crystal, space group, system, method, remark, result, measured
manganese cobalt nitride Mn2Co2N, No. 65, uniaxially strained by +0.5% along [100], PBEsol, -, volume 10.0 Å³/atom, -
intermetallic PtNi2, No. 164, -, AM05, -, density of states within about 0.2 eV of the Fermi level 1.611 states/eV per atom; mean Fermi velocity 2.848 10⁵ m/s; spin polarisation near the Fermi level -75.47 %; largest spin moment on one atom 0.738 μB, -
hafnium zirconium vanadium oxide Hf2ZrVO8, No. 65, ε_biax = -2.4% in the (001) plane, HSE06, -, largest spin moment on one atom 0.988 μB, -
zirconium nickel silicide ZrNiSi2, No. 31, -, AM05, -, volume 14.0 Å³/atom, -
indium gallium antimonide InGaSb2, No. 156, -, PBE+D3(BJ), doubtful, elastic constant C44 18.76 GPa; Poisson's ratio (Hill average) 0.277; Vickers hardness (empirical estimate) 3.506 GPa; longitudinal speed of sound in a polycrystal 3.702 km/s; transverse speed of sound in a polycrystal 2.055 km/s; elastic Debye temperature 213.9 K, -
tantalum titanium vanadium carbide Ta2TiVC4, No. 10, -, PBE, -, calculated band gap 0.00 eV, -
hafnium tungsten oxide HfWO5, No. 107, -, rSCAN, -, calculated smallest direct gap 1.924 eV, -
In2Ga2AsSb3, No. 160, -, PET-OMAD-S (machine-learned potential), -, lowest optical phonon at the zone centre (negative if imaginary) 28.69 cm⁻¹, -
intermetallic Ni2Al, No. 164, -, r2SCAN, -, lattice constant a 3.979 Å; lattice constant c 4.909 Å; density 7.124 g/cm³; mean distance to the nearest neighbour 2.403 Å, -
intermetallic Nb2TaCo3, No. 8, -, PBEsol, -, volume 13.9 Å³/atom, -
calcium hafnium cadmium carbide Ca3Hf3Cd2C2, No. 115, -, PET-MAD-S 1.6 (machine-learned potential), -, volume 20.9 Å³/atom, -
ferroelectric LiNbO3, R3c, +4.5% shear strain between [1-100] and [0001], PBE, -, calculated band gap 3.41 eV, "unstrained LiNbO3 (R3c): optical gap = 3.8 eV (single crystal, onset of fundamental absorption, approximate)"